First-principles data

Calculations on SiMe3(NMe2) adsorbed on hydroxylated α-Al2O3(1-102), with 4.1 terminal OH and 4.1 bridging OH per nm² (coverage 0.82 per nm², intact) with r2SCAN+rVV10 yield a surface deformation energy of 0.06 eV, a deformation energy of the adsorbate of 0.02 eV, an E<sub>int</sub> between the deformed adsorbate and surface of -0.89 eV and a change in nonlocal dispersion energy on adsorption of -0.41 eV.
Calculations on GaMe3 adsorbed on GaN(10-10), with one OH on each top Ga and one H on each top N (coverage 1.01 per nm², intact) with r2SCAN+rVV10 yield a surface deformation energy of 0.22 eV, a deformation energy of the adsorbate of 0.22 eV, an E<sub>int</sub> between the deformed adsorbate and surface of -1.49 eV and a change in nonlocal dispersion energy on adsorption of -0.37 eV.
With r2SCAN+rVV10, we obtain for RuCp2 adsorbed on bare anatase TiO2(001) (coverage 0.78 per nm², intact) (remark: the real surface's reconstruction is left out; the surface is metastable, as it has a lower form; a bond of the surface opens) a surface deformation energy of 0.54 eV, a deformation energy of the adsorbate of 0.07 eV, an E<sub>int</sub> between the deformed adsorbate and surface of -1.41 eV and a change in nonlocal dispersion energy on adsorption of -0.38 eV.